Simulation summary

* amorphous oxide of In and Zn in the atomic ratio 1:3, O atom (bonded to 2 In and 1 Zn; 3.68 Å from the defect) at interstitial H (charge -1; as a hydroxyl; nearest metals Zn at 2.3 Å, Zn at 2.5 Å, Zn at 2.7 Å, In at 2.7 Å and In at 2.7 Å): r²SCAN (remark: not checked against measurements; a learned potential made the glass; it may ionize in a larger cell; metals trap two of the electrons, and in HSE06 such forms are almost never as stable as charge +1; without the cell's charged background, about 0.2 eV higher per unit of positive charge; with the core hole its sign may differ) O 1s BE shift (initial state only) vs. mean O BE of the defect-free film -0.29 eV, initial-state contribution to the O 1s binding energy shift, referenced to the same atom with no defect present -0.05 eV
* amorphous oxide of Ga and Zn in the atomic ratio 1:2, O atom (bonded to 1 Ga and 2 Zn; 3.31 Å from the defect) at an O vacancy holding one H (charge -1; as H on metal; the missing O was bonded to 1 Ga and 3 Zn; nearest metals Zn at 1.8 Å, Zn at 1.9 Å, Zn at 1.9 Å, Ga at 2.3 Å and Zn at 3.2 Å): r²SCAN (remark: not checked against measurements; a learned potential made the glass; metals trap two of the electrons, and in HSE06 such forms are almost never as stable as charge +1; without the cell's charged background, about 0.2 eV higher per unit of positive charge; with the core hole its sign may differ) O 1s BE shift (initial state only) vs. mean O BE of the defect-free film -0.27 eV, initial-state contribution to the O 1s binding energy shift, referenced to the same atom with no defect present 0.02 eV
* amorphous In-Ga-Zn oxide (In:Ga:Zn = 5:1:6), O atom (bonded to 1 In and 3 Zn; 3.16 Å from the defect) at an O vacancy holding two H (charge 0; as one H on metal and a hydroxyl; the missing O was bonded to 2 In and 1 Ga; nearest metals Ga at 1.9 Å, In at 2.3 Å, In at 2.5 Å, Zn at 3.2 Å and Zn at 3.8 Å): r²SCAN (remark: not checked against measurements; a learned potential made the glass; it may ionize in a larger cell; with the core hole its sign may differ) O 1s BE shift (initial state only) vs. mean O BE of the defect-free film 0.35 eV, initial-state contribution to the O 1s binding energy shift, referenced to the same atom with no defect present 0.13 eV
* amorphous oxide of In and Ga in the atomic ratio 2:1, O atom (bonded to 3 In and 1 Ga; 2.79 Å from the defect) at an O vacancy with one H 2.8 Å away (charge -1; as H on metal; the missing O was bonded to 2 In and 2 Ga; the metals nearest to the vacant site are In at 1.8 Å, Ga at 1.9 Å, In at 2.2 Å, Ga at 2.5 Å and Ga at 3.6 Å): r²SCAN (remark: not checked against measurements; a learned potential made the glass; metals trap two of the electrons, and in HSE06 such forms are almost never as stable as charge +1; includes a lasting rearrangement of the glass; without the cell's charged background, about 0.2 eV higher per unit of positive charge; with the core hole its sign may differ) O 1s BE shift (initial state only) vs. mean O BE of the defect-free film 0.18 eV, initial-state contribution to the O 1s binding energy shift, referenced to the same atom with no defect present 0.11 eV
* amorphous In-Ga-Zn oxide (In:Ga:Zn = 1:3:6), O atom (neighbours Ga at 1.80 Å (which has 4 O), Zn at 1.90 Å (4 O), Zn at 1.97 Å (5 O); 3.32 Å from the defect) at an O vacancy holding one H (charge +1; as H on metal; the missing O was bonded to 1 Ga and 3 Zn; nearest metals Zn at 1.6 Å, Ga at 2.3 Å, Zn at 2.5 Å, Ga at 3.0 Å and Zn at 3.2 Å): r²SCAN (remark: not checked against measurements; a learned potential made the glass; without the cell's charged background, about 0.2 eV higher per unit of positive charge; with the core hole its sign may differ) O 1s BE shift (initial state only) vs. mean O BE of the defect-free film -0.20 eV, initial-state contribution to the O 1s binding energy shift, referenced to the same atom with no defect present -0.55 eV
* amorphous In-Ga oxide (In:Ga = 1:1), O atom (bonded to 2 In and 1 Ga; 2.14 Å from the defect) at two interstitial H from a split H2 (charge 0; as one H on metal and a hydroxyl; the metals nearest to either H are In at 1.8 Å, Ga at 2.3 Å, In at 2.7 Å, In at 2.7 Å and In at 2.8 Å): r²SCAN (remark: not checked against measurements; a learned potential made the glass; with the core hole its sign may differ) O 1s BE shift (initial state only) vs. mean O BE of the defect-free film -0.05 eV, initial-state contribution to the O 1s binding energy shift, referenced to the same atom with no defect present 0.22 eV
* amorphous oxide of In and Zn in the atomic ratio 1:2, O atom (bonded to 1 In and 3 Zn; 2.94 Å from the defect) at an O vacancy holding one H (charge +1; as H on metal; the missing O was bonded to 1 In and 3 Zn; nearest metals Zn at 1.7 Å, Zn at 2.0 Å, Zn at 2.3 Å, In at 2.8 Å and In at 3.1 Å): r²SCAN (remark: not checked against measurements; a learned potential made the glass; includes a lasting rearrangement of the glass; without the cell's charged background, about 0.2 eV higher per unit of positive charge; with the core hole its sign may differ) O 1s BE shift (initial state only) vs. mean O BE of the defect-free film 0.16 eV, initial-state contribution to the O 1s binding energy shift, referenced to the same atom with no defect present 0.06 eV
* amorphous In-Ga-Zn oxide (In:Ga:Zn = 3:1:1), O atom (bonded to 2 In and 2 Ga; 3.60 Å from the defect) at an O vacancy with one H 2.2 Å away (charge -1; as H on metal; the missing O was bonded to 2 In and 1 Zn; the metals nearest to the vacant site are In at 1.6 Å, Zn at 1.7 Å, In at 2.4 Å, Ga at 3.3 Å and In at 3.5 Å): r²SCAN (remark: not checked against measurements; a learned potential made the glass; it may ionize in a larger cell; metals trap two of the electrons, and in HSE06 such forms are almost never as stable as charge +1; without the cell's charged background, about 0.2 eV higher per unit of positive charge; with the core hole its sign may differ) O 1s BE shift (initial state only) vs. mean O BE of the defect-free film 0.53 eV, initial-state contribution to the O 1s binding energy shift, referenced to the same atom with no defect present -0.01 eV
* a-InGaZnO (In:Ga:Zn = 2:3:1), O atom (bonded to 1 In, 1 Ga and 2 Zn; 3.24 Å from the defect) at an O vacancy (charge 0; the missing O was bonded to 1 In, 2 Ga and 1 Zn; nearest metals In at 1.6 Å, Ga at 1.7 Å, Ga at 2.3 Å, Zn at 2.8 Å and Ga at 3.4 Å): r²SCAN (remark: not checked against measurements; a learned potential made the glass; with the core hole its sign may differ) O 1s BE shift (initial state only) vs. mean O BE of the defect-free film -0.22 eV, initial-state contribution to the O 1s binding energy shift, referenced to the same atom with no defect present -0.08 eV
* non-crystalline InGaZnO₄ formed by cooling at 3 kelvin per picosecond, O atom (bonded to 1 In and 2 Ga; 3.09 Å from the defect) at an O vacancy (charge 0; the missing O was bonded to 1 In, 1 Ga and 1 Zn; nearest metals Ga at 1.6 Å, Zn at 1.6 Å, In at 1.9 Å, Ga at 3.5 Å and Ga at 3.6 Å): r²SCAN (remark: not checked against measurements; a learned potential made the glass; with the core hole its sign may differ) O 1s BE shift (initial state only) vs. mean O BE of the defect-free film 0.28 eV, initial-state contribution to the O 1s binding energy shift, referenced to the same atom with no defect present -0.18 eV
* a-InGaZnO (In:Ga:Zn = 1:2:1), O atom (bonded to 2 In, 1 Ga and 1 Zn; 3.27 Å from the defect) at interstitial H (charge -1; as H on metal; nearest metals Zn at 1.7 Å, Ga at 1.9 Å, Zn at 2.4 Å, Ga at 2.5 Å and In at 3.4 Å): r²SCAN (remark: not checked against measurements; a learned potential made the glass; usually not the lowest form at this charge; without the cell's charged background, about 0.2 eV higher per unit of positive charge; with the core hole its sign may differ) O 1s BE shift (initial state only) vs. mean O BE of the defect-free film -0.45 eV, initial-state contribution to the O 1s binding energy shift, referenced to the same atom with no defect present 0.00 eV
* amorphous oxide of Ga and Zn in the atomic ratio 5:1, O atom (bonded to 3 Ga; 2.65 Å from the defect) at interstitial H (charge -1; as H on metal; nearest metals Ga at 1.6 Å, Ga at 2.3 Å, Ga at 2.6 Å, Ga at 3.0 Å and Ga at 3.2 Å): r²SCAN (remark: not checked against measurements; a learned potential made the glass; usually not the lowest form at this charge; without the cell's charged background, about 0.2 eV higher per unit of positive charge; with the core hole its sign may differ) O 1s BE shift (initial state only) vs. mean O BE of the defect-free film -0.20 eV, initial-state contribution to the O 1s binding energy shift, referenced to the same atom with no defect present -0.02 eV
* amorphous oxide of In and Ga in the atomic ratio 1:2, O atom (bonded to 1 In and 2 Ga; 3.28 Å from the defect) at an O vacancy holding one H (charge +1; as H on metal; the missing O was bonded to 1 In and 3 Ga; nearest metals Ga at 1.9 Å, Ga at 1.9 Å, Ga at 2.2 Å, In at 2.3 Å and Ga at 3.4 Å): r²SCAN (remark: not checked against measurements; a learned potential made the glass; without the cell's charged background, about 0.2 eV higher per unit of positive charge; with the core hole its sign may differ) O 1s BE shift (initial state only) vs. mean O BE of the defect-free film 0.92 eV, initial-state contribution to the O 1s binding energy shift, referenced to the same atom with no defect present 0.07 eV
* amorphous Ga₂O₃ (a-Ga₂O₃), O atom (bonded to 3 Ga; 2.79 Å from the defect) at interstitial H (charge +1; as a hydroxyl; nearest metals Ga at 2.3 Å, Ga at 2.3 Å, Ga at 2.5 Å, Ga at 2.5 Å and Ga at 3.1 Å): r²SCAN (remark: not checked against measurements; a learned potential made the glass; without the cell's charged background, about 0.2 eV higher per unit of positive charge; with the core hole its sign may differ) O 1s BE shift (initial state only) vs. mean O BE of the defect-free film -0.11 eV, initial-state contribution to the O 1s binding energy shift, referenced to the same atom with no defect present -0.15 eV
* amorphous oxide of Ga and Zn in the atomic ratio 1:1, O atom (bonded to 4 Zn; 1.65 Å from the defect) at interstitial H (charge +1; as a hydroxyl; nearest metals Ga at 2.4 Å, Zn at 2.6 Å, Zn at 2.6 Å, Ga at 2.6 Å and Zn at 2.7 Å): r²SCAN (remark: not checked against measurements; a learned potential made the glass; without the cell's charged background, about 0.2 eV higher per unit of positive charge; with the core hole its sign may differ) O 1s BE shift (initial state only) vs. mean O BE of the defect-free film 0.05 eV, initial-state contribution to the O 1s binding energy shift, referenced to the same atom with no defect present 0.34 eV
* amorphous oxide of In and Zn in the atomic ratio 1:1, O atom (bonded to 3 In and 1 Zn; 2.84 Å from the defect) at interstitial H (charge -1; as H on metal; nearest metals Zn at 1.6 Å, Zn at 1.6 Å, In at 2.9 Å, In at 2.9 Å and In at 3.2 Å): r²SCAN (remark: not checked against measurements; a learned potential made the glass; usually not the lowest form at this charge; includes a lasting rearrangement of the glass; without the cell's charged background, about 0.2 eV higher per unit of positive charge; with the core hole its sign may differ) O 1s BE shift (initial state only) vs. mean O BE of the defect-free film 0.08 eV, initial-state contribution to the O 1s binding energy shift, referenced to the same atom with no defect present -0.08 eV
* a-InGaZnO (In:Ga:Zn = 3:2:1), O atom (bonded to 2 In, 1 Ga and 1 Zn; 3.39 Å from the defect) at interstitial H (charge +1; as a hydroxyl; nearest metals Ga at 2.4 Å, In at 2.5 Å, In at 2.8 Å, In at 2.9 Å and In at 3.0 Å): r²SCAN (remark: not checked against measurements; a learned potential made the glass; without the cell's charged background, about 0.2 eV higher per unit of positive charge; with the core hole its sign may differ) O 1s BE shift (initial state only) vs. mean O BE of the defect-free film 0.57 eV, initial-state contribution to the O 1s binding energy shift, referenced to the same atom with no defect present 0.44 eV
* a-InGaZnO (In:Ga:Zn = 1:1:4), O atom (neighbours Zn at 1.95 Å (which has 4 O), Zn at 2.04 Å (3 O), Zn at 2.05 Å (4 O), In at 2.14 Å (5 O); 2.53 Å from the defect) at an O vacancy holding one H (charge +1; as H on metal; the missing O was bonded to 1 In and 3 Zn; nearest metals Zn at 1.8 Å, Zn at 1.8 Å, Zn at 2.0 Å, In at 2.4 Å and Ga at 3.6 Å): r²SCAN (remark: not checked against measurements; a learned potential made the glass; without the cell's charged background, about 0.2 eV higher per unit of positive charge; with the core hole its sign may differ) O 1s BE shift (initial state only) vs. mean O BE of the defect-free film 0.51 eV, initial-state contribution to the O 1s binding energy shift, referenced to the same atom with no defect present 0.45 eV
* amorphous oxide of In and Zn in the atomic ratio 2:1, O atom (bonded to 2 In and 2 Zn; 2.87 Å from the defect) at interstitial H (charge -1; as a hydroxyl; nearest metals Zn at 2.5 Å, Zn at 2.6 Å, In at 2.7 Å, In at 2.8 Å and In at 2.9 Å): r²SCAN (remark: not checked against measurements; a learned potential made the glass; metals trap two of the electrons, and in HSE06 such forms are almost never as stable as charge +1; includes a lasting rearrangement of the glass; without the cell's charged background, about 0.2 eV higher per unit of positive charge; with the core hole its sign may differ) O 1s BE shift (initial state only) vs. mean O BE of the defect-free film 0.13 eV, initial-state contribution to the O 1s binding energy shift, referenced to the same atom with no defect present -0.07 eV
* amorphous In-Ga-Zn oxide (In:Ga:Zn = 2:1:3), O atom (of a hydroxyl; neighbours Zn at 2.05 Å (which has 5 O), Zn at 2.06 Å (5 O), In at 2.21 Å (6 O); H at 0.985 Å; 0.98 Å from the defect) at interstitial H (charge -1; as a hydroxyl; nearest metals In at 2.3 Å, In at 2.5 Å, Zn at 2.5 Å, Zn at 2.6 Å and Zn at 2.7 Å): r²SCAN (remark: not checked against measurements; a learned potential made the glass; metals trap two of the electrons, and in HSE06 such forms are almost never as stable as charge +1; without the cell's charged background, about 0.2 eV higher per unit of positive charge; with the core hole its sign may differ) O 1s BE shift (initial state only) vs. mean O BE of the defect-free film 0.02 eV, initial-state contribution to the O 1s binding energy shift, referenced to the same atom with no defect present 0.77 eV
* amorphous In-Ga-Zn oxide (In:Ga:Zn = 1:4:1), O atom (bonded to 1 In and 2 Ga; 3.32 Å from the defect) at interstitial H (charge +1; as a hydroxyl; nearest metals Zn at 2.4 Å, Ga at 2.5 Å, Ga at 2.5 Å, In at 2.7 Å and In at 2.8 Å): r²SCAN (remark: not checked against measurements; a learned potential made the glass; without the cell's charged background, about 0.2 eV higher per unit of positive charge; with the core hole its sign may differ) O 1s BE shift (initial state only) vs. mean O BE of the defect-free film -0.28 eV, initial-state contribution to the O 1s binding energy shift, referenced to the same atom with no defect present 0.37 eV
* amorphous oxide of Ga and Zn in the atomic ratio 2:1, O atom (bonded to 3 Ga; 2.73 Å from the defect) at an O vacancy holding one H (charge +1; as H on metal; the missing O was bonded to 3 Ga; nearest metals Ga at 1.7 Å, Ga at 2.1 Å, Ga at 3.0 Å, Ga at 3.0 Å and Zn at 3.1 Å): r²SCAN (remark: not checked against measurements; a learned potential made the glass; without the cell's charged background, about 0.2 eV higher per unit of positive charge; with the core hole its sign may differ) O 1s BE shift (initial state only) vs. mean O BE of the defect-free film 0.58 eV, initial-state contribution to the O 1s binding energy shift, referenced to the same atom with no defect present -0.10 eV
* a-InGaZnO (In:Ga:Zn = 1:1:2), O atom (bonded to 1 In, 1 Ga and 1 Zn; 3.48 Å from the defect) at interstitial H (charge +1; as a hydroxyl; nearest metals Zn at 2.3 Å, Zn at 2.4 Å, Ga at 2.8 Å, Zn at 3.1 Å and Ga at 3.2 Å): r²SCAN (remark: not checked against measurements; a learned potential made the glass; without the cell's charged background, about 0.2 eV higher per unit of positive charge; with the core hole its sign may differ) O 1s BE shift (initial state only) vs. mean O BE of the defect-free film -0.17 eV, initial-state contribution to the O 1s binding energy shift, referenced to the same atom with no defect present 0.05 eV
* amorphous In-Ga-Zn oxide (In:Ga:Zn = 2:1:2), O atom (bonded to 3 In and 1 Ga; 3.80 Å from the defect) at an O vacancy (charge 0; the missing O was bonded to 2 In and 1 Ga; nearest metals In at 1.5 Å, In at 2.0 Å, Ga at 2.1 Å, Ga at 3.2 Å and Zn at 3.4 Å): r²SCAN (remark: not checked against measurements; a learned potential made the glass; with the core hole its sign may differ) O 1s BE shift (initial state only) vs. mean O BE of the defect-free film 0.12 eV, initial-state contribution to the O 1s binding energy shift, referenced to the same atom with no defect present 0.33 eV